First-principles data

1. FeCo5Al6 (Cmmm), (010) surface, 18.0 Å film: WC mean density of states in a window of roughly ±0.2 eV centred on EF 0.609 states/eV per atom
2. HfTi₂C (Cmmm), (100) surface, t_film = 9.2 Å: DFT (LDA) mean density of states in a window of roughly ±0.2 eV centred on EF 1.110 states/eV per atom
3. ditantalum silicide (I4/mcm), (100) surface, t_film = 6.1 Å: DFT (PBEsol) mean density of states in a window of roughly ±0.2 eV centred on EF 1.423 states/eV per atom
4. PdAu₂Zn₆ (C2/m), (100) surface, t_film = 16.7 Å: DFT (LDA) mean density of states in a window of roughly ±0.2 eV centred on EF 0.297 states/eV per atom
5. Rh (R-3m), (0001) surface, 19.6 Å film: r2SCAN+SOC mean density of states in a window of roughly ±0.2 eV centred on EF 1.579 states/eV per atom
6. ZrRuFeSn (F4̄3m), (110) surface, t_film = 6.7 Å: r2SCAN+rVV10 mean density of states in a window of roughly ±0.2 eV centred on EF 0.695 states/eV per atom, spin polarization around the Fermi energy -33.35 %, largest atomic spin magnetic moment 2.666 μ_B
7. Sc₂Ru₃Al (Cmmm), (010) surface, t_film = 19.7 Å: DFT (LDA) mean density of states in a window of roughly ±0.2 eV centred on EF 0.975 states/eV per atom
8. Ca₅Mg (P4/mmm), (110) surface, t_film = 11.1 Å: hybrid DFT (HSE06) (remark: doubtful) mean density of states in a window of roughly ±0.2 eV centred on EF 0.779 states/eV per atom